Simulation summary

formula; system; method; remark; result
amorphous SiO2 with 4.1 OH per nm²; reaction O-H* + Si2H6 → O-SiH3* + SiH4 (first ligand exchange), 1.45 nm² cell; transition-state theory on rev-vdW-DF2//r2SCAN+rVV10; "r2SCAN+rVV10 missed its lab check on barriers; one patch of a glass that a learned potential made"; "common logarithm of the barrier-crossing frequency per free site, in s⁻¹, from the gas at 1 Torr and 100 °C -16.3; common logarithm of the barrier-crossing frequency per free site, in s⁻¹, from the gas at 1 Torr and 200 °C -12.6; common logarithm of the barrier-crossing frequency per free site, in s⁻¹, from the gas at 1 Torr and 300 °C -10.2; common logarithm of the barrier-crossing frequency per free site, in s⁻¹, from the gas at 1 Torr and 400 °C -8.4; lg(k/s⁻¹), adsorbed state → TS, at 100 °C -12.1; lg(k/s⁻¹), adsorbed state → TS, at 200 °C -7.1"
Si(100)-(2×1), with one OH and one H on each dimer, and every OH on the same side of the row; reaction O-H* + SiCl4 → O-SiCl3* + HCl (first ligand exchange), 1.18 nm² cell; transition-state theory on rev-vdW-DF2//r2SCAN+rVV10; r2SCAN+rVV10 missed its lab check on barriers; "common logarithm of the reaction rate in s⁻¹ per open site under 1 Torr of reactant gas at 100 °C -2.1; common logarithm of the reaction rate in s⁻¹ per open site under 1 Torr of reactant gas at 200 °C -1.5; common logarithm of the reaction rate in s⁻¹ per open site under 1 Torr of reactant gas at 300 °C -1.1; common logarithm of the reaction rate in s⁻¹ per open site under 1 Torr of reactant gas at 400 °C -0.8; log10(k_f/s⁻¹) at 100 °C starting from the adsorbed pre-reaction complex 5.2; log10(k_f/s⁻¹) at 200 °C starting from the adsorbed pre-reaction complex 6.5"